Computed values

Within PW91, Si2CGe (space group P3m1, No. 156) is found to have a density of states within about 0.2 eV of the Fermi energy of 0.249 states/eV per atom and a mean Fermi velocity ⟨v_F⟩ of 5.319 10⁵ m/s. tungsten dinitride (space group P-6m2, No. 187) (ε_[1-100] = +2%, uniaxial) was studied in optB88-vdW, where its calculated bandgap equals 1.10 eV. Within revTPSS, InAg2Lu (space group Fm-3m, No. 225) is found to have a density of states within about 0.2 eV of the Fermi energy of 0.326 states/eV per atom and a mean Fermi velocity ⟨v_F⟩ of 7.718 10⁵ m/s. PtZrS2Se2 (space group C2/m, No. 12) (biaxially strained by +1% in the (100) plane) was studied in PBE+D3(BJ), where its calculated bandgap equals 0.00 eV. Within r2SCAN, GaInCu2O4 (space group P2/m, No. 10) (remark: doubtful) is found to have a hole effective mass (harmonic mean over directions) of 1.151 mₑ. GeSi2O6 (space group C222) (+0.5% uniaxial strain along [001]) was studied in PBE0, where its calculated minimum direct energy gap equals 7.444 eV. TiZrBiKO6 (space group Cm, No. 8) was studied in MACE-MPA-0 (machine-learned potential) (remark: without LO-TO splitting), where its highest-frequency Γ mode without LO–TO splitting equals 814 cm⁻¹. Within PBEsol, Nb2CN (space group Pmmn) (-2% uniaxial strain along [001]) is found to have an a-axis lattice constant of 3.158 Å, a lattice parameter b of 4.402 Å, a c-axis lattice parameter of 6.149 Å, a calculated density of 8.229 g/cm³, a mean nearest-neighbour distance of 2.179 Å and a minimum first-shell distance around Nb of 2.170 Å. TaNbC2 (space group R-3m) (+3% uniaxial strain along [11-20], other dimensions held) was studied in PET-OMat-S (machine-learned potential), where its strain-induced change in total energy equals 15.36 meV per atom and its uniaxial stress (+ tensile, − compressive) equals 14.11 GPa. Within RPBE, GST-124 (space group I-4m2, No. 119) (remark: doubtful: it includes the strain energy of another functional's geometry) is found to have a ΔE_f of 0.05 eV/atom. As measured, GeSb2Te4 (layered tetradymite-like, R-3m) has a formation enthalpy of -79.14 kJ/mol (298 K, silver-saturated, extrapolated from 455-505 K, EMF of galvanic cells). W4VN5 (space group P-6m2, No. 187) (biaxially strained by -2.25% in the (0001) plane) was studied in PBE, where its density of states within about 0.2 eV of the Fermi energy equals 0.445 states/eV per atom, its strain-induced change in total energy equals 22.47 meV per atom and its mean in-plane stress σ_∥ (positive = tensile) equals -16.50 GPa. lead scandium antimonate (space group Amm2, No. 38) was studied in r2SCAN (remark: without LO-TO splitting), where its highest-frequency Γ mode without LO–TO splitting equals 727 cm⁻¹. 2H-tungsten(IV) selenide (biaxially strained by -0.8% in the (0001) plane) was studied in GFN1-xTB (tight binding), where its strain-induced change in total energy equals 1.530 meV per atom and its mean in-plane stress σ_∥ (positive = tensile) equals -1.646 GPa. TiHfSi2 (space group Pmn21, No. 31) was studied in PBE, where its maximum distance from Ti to its first-shell neighbors equals 2.767 Å. Within LDA, kyanite (Al2SiO5) (under 3 GPa) is found to have a calculated minimum direct energy gap of 5.991 eV. As measured, Al2SiO5 (kyanite, P-1) at ambient pressure has a band gap of 9.4 eV (300 K, normal-incidence specular reflectance). Within rev-vdW-DF2, B2NSb (space group P-6m2, No. 187) is found to have an average volume per atom of 15.4 Å^3/atom. Within SevenNet-0 (machine-learned potential), PtPd2NiSi4 (space group Pm) (-1% biaxial strain in the (010) plane) is found to have an average volume per atom of 14.5 Å^3/atom. IrAg6Co5 (space group P3m1, No. 156) was studied in PBE, where its calculated bandgap equals 0.00 eV. Within TPSS, SnBeCTe (space group I212121, No. 24) (under 1.5 GPa) is found to have a calculated bandgap of 0.00 eV. Zn6MoV (space group P4/mmm, No. 123) was studied in PET-MAD-S 1.6 (machine-learned potential), where its second-order elastic constant C44 equals 100.3 GPa, its Poisson's ratio (Voigt–Reuss–Hill average) equals 0.258, its longitudinal sound speed in the polycrystalline material equals 5.380 km/s, its transverse sound velocity v_t of the polycrystalline aggregate equals 3.071 km/s and its Debye temperature from elastic wave velocities equals 424.6 K. ZnCdS2 (space group P3m1, No. 156) was studied in PBEsol (remark: without LO-TO splitting), where its highest-frequency Γ mode without LO–TO splitting equals 324 cm⁻¹. Within PET-OMat-S (machine-learned potential), Re2GaCsO6 (space group P4/mmm, No. 123) is found to have an average volume per atom of 13.8 Å^3/atom. Ta2W2Mo3 (space group C2/m) was studied in BLYP (remark: doubtful: it includes the strain energy of another functional's geometry), where its ΔE_f equals -0.08 eV/atom. Within PBEsol, a sheet of CdSeMoO6 (in-plane ε_xx = ε_yy = -1.5%) is found to have a CBM effective mass of 1.64 mₑ. Within HSE06@PBE, Ba2HfZrO6 (space group P4/mmm) (+3% uniaxial strain along [100]) is found to have a calculated minimum direct energy gap of 5.019 eV. CdAg2 (space group I4/mmm, No. 139) (biaxially strained by +1.5% in the (001) plane) was studied in PBEsol, where its out-of-plane strain normal to (001) equals -1.927 %. ScTaSe2Te2 (space group P3m1) (+2% uniaxial strain along [11-20]) was studied in rev-vdW-DF2 (remark: doubtful: the k-mesh, or the interpolation on it, may be too coarse), where its density of states within about 0.2 eV of the Fermi energy equals 0.630 states/eV per atom. Within LDA, Sn4Cu3Au4Pd (space group C2/m, No. 12) (ε_[001] = -2.4%, uniaxial) is found to have a calculated bandgap of 0.00 eV. A sheet of gallium monotelluride was studied in r²SCAN+rVV10, where its ionisation energy equals 5.56 eV. Within LDA, SnGe2 (space group P6/mmm, No. 191) is found to have a ΔE_f of 0.31 eV/atom. Within MACE-MPA-0 (machine-learned potential), SnAl4 (space group I4/mmm) is found to have a second-order elastic constant C44 of 7.07 GPa. MgCdZn2Se4 (space group P3m1) was studied in PBE, where its average volume per atom equals 26.0 Å^3/atom.